1. GeS2 (space group I-42d): AM05 calculated maximum gap around the Fermi energy 2.546 eV, calculated electronic gap between occupied and empty levels 2.546 eV [measured: GeS2 (amorphous): optical gap 3.07 eV]
2. monoclinic Ca₂VMnO₇ (space group Cm), neutral vacancy on the oxygen sublattice (site 4 of 5), supercell of 33 atoms: DSH calculated maximum gap around the Fermi energy 4.664 eV, calculated electronic gap between occupied and empty levels 4.664 eV, net spin magnetic moment per cell 8 μ_B, largest atomic spin magnetic moment 2.823 μ_B
3. monoclinic In₆GaP₅As₂ (space group Cm), tellurium atom occupying an arsenic lattice site (site 1 of 2), substitution level 1/6: r2SCAN calculated maximum gap around the Fermi energy 0.557 eV, calculated electronic gap between occupied and empty levels 0.000 eV
4. pyrite-type cobalt phosphosulphide, chlorine atom occupying a sulfur lattice site, substitution level 1/8: LDA calculated maximum gap around the Fermi energy 0.866 eV, calculated electronic gap between occupied and empty levels 0.000 eV [measured: undoped CoPS (pyrite-type derivative, tetragonal): band gap 0.4 eV (298 K)]
5. hexagonal ordered W₀.₇₅Mo₀.₂₅S₁.₅Se₀.₅ (space group P6̄m2), neutral vacancy on the sulfur sublattice (site 3 of 3), supercell of 36 atoms: B1WC calculated maximum gap around the Fermi energy 0.409 eV, calculated electronic gap between occupied and empty levels 0.313 eV
6. rhombohedral ordered Mg₀.₂₅Cd₀.₅Zn₀.₂₅S (space group R3m), neutral vacancy on the sulfur sublattice (next to 3 Mg and 1 Zn), supercell of 32 atoms: HSE06 calculated maximum gap around the Fermi energy 2.048 eV, calculated electronic gap between occupied and empty levels 2.048 eV
7. cubic CsB₃H₃ (space group Fm3̄m): LDA calculated maximum gap around the Fermi energy 4.088 eV, calculated electronic gap between occupied and empty levels 4.088 eV
8. triclinic SrGe₂O₅ (space group P1̄): HSE06 calculated maximum gap around the Fermi energy 4.341 eV, calculated electronic gap between occupied and empty levels 4.341 eV
9. ordered GaSe₀.₅S₀.₅, neutral selenium-on-gallium antisite defect (next to 1 Ga, 1 S and 2 Se) in a sheet, supercell of 32 atoms: HISS (remark: doubtful) calculated maximum gap around the Fermi energy 1.411 eV
10. tetragonal ordered Mg₀.₅Hg₀.₂₅Zn₀.₂₅Se (space group I4̄2m), beryllium atom occupying a magnesium lattice site, substitution level 1/8: M08-SO calculated maximum gap around the Fermi energy 3.710 eV, calculated electronic gap between occupied and empty levels 3.710 eV
11. dugganite-type Pb₃Mn₃P₂TeO₁₄, germanium atom occupying a phosphorus lattice site, substitution level 1/4: PBEsol (remark: not the ground state) calculated maximum gap around the Fermi energy 0.633 eV, calculated electronic gap between occupied and empty levels 0.633 eV
12. ferroelectric LiTaO3 (space group R3c), Pb substituting for Ta, 1 in 8: HSE06 calculated maximum gap around the Fermi energy 3.510 eV, calculated electronic gap between occupied and empty levels 0.243 eV, net spin magnetic moment per cell 1 μ_B, largest atomic spin magnetic moment 0.189 μ_B [measured: undoped LiTaO3 (R3c): band gap 4.7 eV]
13. double perovskite NaLa₂RuO₆, barium atom occupying a lanthanum lattice site, substitution level 1/8: HISS (remark: not the ground state; doubtful: the cells may be in different spin or electronic states, so their differences needn't come from the stated change) calculated maximum gap around the Fermi energy 1.207 eV, calculated electronic gap between occupied and empty levels 1.002 eV
14. α-cristobalite GeO2 (space group P41212), neutral Ge vacancy, 24-atom cell: PBE0@PBE calculated maximum gap around the Fermi energy 3.596 eV, calculated electronic gap between occupied and empty levels 3.596 eV, net spin magnetic moment per cell 4 μ_B, largest atomic spin magnetic moment 0.599 μ_B [measured: undoped GeO2 (amorphous): optical gap 5.63 eV]
15. orthorhombic NaHCN₂ (space group Pbcm): PBEsol calculated maximum gap around the Fermi energy 4.093 eV, calculated electronic gap between occupied and empty levels 4.093 eV
16. orthorhombic Ti₄Pt₃NiGe₄ (space group Amm2): HSE06 calculated maximum gap around the Fermi energy 1.120 eV, calculated electronic gap between occupied and empty levels 1.120 eV
17. spinel cadmium indium oxide, magnesium atom occupying an indium lattice site, with 25% magnesium: r2SCAN calculated maximum gap around the Fermi energy 1.901 eV, calculated electronic gap between occupied and empty levels 0.000 eV
18. triclinic MgPb₇Se₈ (space group P1̄): LDA calculated maximum gap around the Fermi energy 0.475 eV, calculated electronic gap between occupied and empty levels 0.475 eV
19. triclinic K₃Na₃Pt₃SbTe₅ (space group P1), well-separated dopants: HISS calculated maximum gap around the Fermi energy 0.798 eV, calculated electronic gap between occupied and empty levels 0.798 eV, net spin magnetic moment per cell 2 μ_B, largest atomic spin magnetic moment 0.287 μ_B
20. PtPd₂Te₃Se₃, neutral palladium-on-tellurium antisite defect in a sheet, supercell of 36 atoms: PBEsol calculated maximum gap around the Fermi energy 0.627 eV, calculated electronic gap between occupied and empty levels 0.627 eV
21. monoclinic MgZnGe₃O₈ (space group Cm): LDA calculated maximum gap around the Fermi energy 2.796 eV, calculated electronic gap between occupied and empty levels 2.796 eV
22. cubic monocalcium silicate perovskite, strontium atom occupying a calcium lattice site, with 7.14% strontium: DD-RSH-CAM calculated maximum gap around the Fermi energy 7.556 eV, calculated electronic gap between occupied and empty levels 7.556 eV
23. monoclinic SrSn₅Te₆ (space group C2/m): HSE06 calculated maximum gap around the Fermi energy 0.743 eV, calculated electronic gap between occupied and empty levels 0.743 eV
24. monoclinic CaV₂O₅ (space group P2₁/m), chlorine atom occupying an oxygen lattice site (next to 3 V), substitution level 1/20: HSE06 calculated maximum gap around the Fermi energy 1.609 eV, calculated electronic gap between occupied and empty levels 1.609 eV, net spin magnetic moment per cell 1 μ_B, largest atomic spin magnetic moment 1.448 μ_B